SnSiSe3 (R-3) was studied in HSE06, where its calculated VBM–CBM gap equals 0.72 eV.
Within HSE06, GaGdO$_3$ (R3c) is found to have a reciprocal of the direction-averaged inverse hole effective mass of 1.789 m0, a Hill shear modulus of 79.41 GPa, a Hill-averaged Young's modulus of 202.4 GPa, a highest Gamma-point phonon wavenumber of the calculated cell of 718.9 1/cm, a highest spin moment of any atom of 6.935 μB and a Poisson's ratio ν$_H$ in the Hill approximation of 0.274.
Al$_2$Ga$_2$N$_3$P (Cmm2) was studied in HSE06, where its calculated minimum direct energy gap equals 0.899 eV.
Within r2SCAN+rVV10, Mg$_3$PbSeTe$_3$ (Pmm2) is found to have a mean atomic volume of 34.6 A^3/atom.
GaMoO$_4$ (Cmmm) was studied in HSE06, where its compression modulus equals 247 GPa.
NiRh$_2$ScB (P4/mmm) was studied in PET-OMat-S (machine-learned potential) (remark: without LO-TO splitting), where its ω$_{max}$(Γ) equals 605 1/cm.
Cd3HgZn2Te6 (Cm) (+3% biaxial strain in the (100) plane) was studied in HISS, where its mean atomic volume equals 33.2 A^3/atom.
Within PBEsol, Ga$_2$V$_3$HfN$_2$ (P3m1) is found to have a calculated VBM–CBM gap of 0.00 eV.
Within M05-2X, SnPb$_3$Se$_4$ (Cmmm) (using the Ca$_3$SnSe$_4$ cell parameters) (remark: doubtful: the run may have ended in a false, metastable or unconverged electronic or spin state) is found to have a calculated minimum direct energy gap of 0.605 eV.
KRbNa2Se2 (P4mm) was studied in PBEsol, where its static k value equals 9.0.
CdO2Sr (P4/mmm, #123) was studied in AM05, where its near-Fermi-level density of states (DOS, window half-width ≈ 0.2 eV) equals 0.098 states/eV per atom.
SnSr$_2$S$_3$Se (Ama2) was studied in N12, where its m$_e$* equals 0.40 m0.
Within PBEsol, AgPdY$_2$ (P4/mmm) ((110) biaxial strain, ε = -1%) is found to have a strain energy of 1.794 meV/atom and an average of the two in-plane principal stresses (tension taken as positive) of -1.283 GPa.
Within HISS, KBa2O6At (R-3) (remark: without LO-TO splitting) is found to have an ω$_{max}$(Γ) of 710 1/cm.
AgNCO (Cmcm) (+1.6% biaxial strain in (010), no Poisson relaxation) was studied in HSE06+D3 (remark: doubtful: it relaxed to a cell whose proportions differ from the given one's by over 8%), where its calculated minimum direct energy gap equals 3.739 eV, its strain energy equals 0.370 meV/atom and its average of the two in-plane principal stresses (tension taken as positive) equals 0.560 GPa.
NbV (P4/nmm) was studied in r2SCAN, where its mean atomic volume equals 15.7 A^3/atom.